A-type lanthanum sesquioxide, (Si<sub>La</sub>–O<sub>i</sub>) defect complex, charge -1, on the O site with 4 La at 2.37 to 2.45 Å
functional: r2SCAN
average net Bader charge of 3 lanthanum atoms at a distance of 6.2 Å from the defect centre: 2.08 e
Bader effective charge of an individual La atom at a distance of 7.4 Å from the defect center: 2.06 e

ruthenium monoaluminide (space group #221), La diffusion via vacancies, on Al's site, paired with a vacancy of Al
functional: r2SCAN
remark: a structure wasn't relaxed in its final electronic state; in the lowest pair an atom of Ru has filled the Al vacancy and left its own site empty
Bader charge on La in the most stable configuration: 0.84 e
magnetic moment of the lanthanum atom in the minimum-energy configuration: 0 μ_B
ΔV<sub>rel</sub> (ground state): 10.7 Å³
nearest lanthanum-ruthenium separation in the lowest-energy state: 2.53 Å
nearest lanthanum-aluminum separation in the lowest-energy state: 2.96 Å

HfN (space group Fm-3m), La migration by the vacancy mechanism, on Hf's site, paired with a vacancy of Hf
functional: r2SCAN
Bader charge on La at the saddle point: 1.42 e
m_La at the TS: 0 μ_B
relaxation volume ΔV<sub>rel</sub> at the transition state: 16.3 Å³
d<sub>min</sub>(La-N) at the TS: 2.38 Å

tungsten mononitride (space group #221), La<sub>i</sub> center
functional: r2SCAN
q<sub>Bader</sub>(La): 1.61 e
μ(La): 0 μ_B
relaxation volume: 18.6 Å³
minimum La-N distance: 2.51 Å
minimum La-W distance: 2.96 Å

titanium carbosilicide (space group #194), La diffusion via vacancies, on Si's site, paired with a vacancy of Si
functional: r2SCAN
Bader charge on La at the saddle point: 0.24 e
m_La at the TS: 0 μ_B
relaxation volume ΔV<sub>rel</sub> at the transition state: 16.7 Å³
d<sub>min</sub>(La-Ti) at the TS: 2.50 Å
d<sub>min</sub>(La-Si) at the TS: 3.08 Å

La substituted at the W position in non-crystalline WSi<sub>2</sub>, mean over sites
functional: r2SCAN
remark: a learned potential made the glass
QTAIM charge of La: 1.18 e
Bader atomic volume of La: 18.8 Å³
La magmom: 0 μ_B
separation of the lanthanum atom from its closest neighbor: 2.72 Å

OsAl (space group #221), La diffusion via vacancies, on Al's site, paired with a vacancy of Al
functional: r2SCAN
remark: in the lowest pair an atom of Os has filled the Al vacancy and left its own site empty
Bader charge on La in the most stable configuration: 0.87 e
magnetic moment of the lanthanum atom in the minimum-energy configuration: 0 μ_B
ΔV<sub>rel</sub> (ground state): 11.3 Å³
nearest lanthanum-osmium separation in the lowest-energy state: 2.59 Å
nearest lanthanum-aluminum separation in the lowest-energy state: 2.95 Å